Simulation summary

## SrBi₂Te₄ [R-3m, no. 166], (0001) facet, outermost layer Te, subsurface Bi
r2SCAN+rVV10 results
energy per unit area to cleave the crystal: 18.5 meV/Å²
mean in-plane tensile surface stress: 0.2 N/m

## Ba₃NiAu [C2/m, no. 12], (20-1) facet, outermost layer Ba, subsurface Ba, Ba and Ni
r2SCAN+rVV10 results
energy per unit area to cleave the crystal: 38.0 meV/Å²
mean in-plane tensile surface stress: 0.1 N/m

## V2O5 [Pnma], (100) surface, ending in O over VO2
r2SCAN+rVV10 results
energy per unit area to cleave the crystal: 24.7 meV/Å²
mean in-plane tensile surface stress: 0.0 N/m

## CoC₄N₂H₄Cl₂ [Cmmm, no. 65], (010) facet, outermost layer 2 H, subsurface Cl
r2SCAN+rVV10 results
energy per unit area to cleave the crystal: 19.8 meV/Å²
mean in-plane tensile surface stress: 0.0 N/m